Calculated properties

Task: estimate the PBE result for the (010) surface of TiSiO4 (Cmmm) (9.5 Å film).
Answer: surface formation energy 1.1 J/m²

Q: What does MACE-MPA-0 (machine-learned potential) give for the (11-20) surface of NaInSe2 (R-3m) (7.9 Å film)?
A: The surface formation energy is 0.3 J/m².

Q: What does PBE give for the (001) surface of orthorhombic PtSi (Pnma) (12.0 Å film)?
A: The surface formation energy is 1.4 J/m².

Task: estimate the PBE result for the (010) surface of Ti2PtNiSi2 (P21/m) (7.4 Å film) (remark: doubtful: it includes the strain energy of another functional's geometry).
Answer: surface formation energy 2.4 J/m²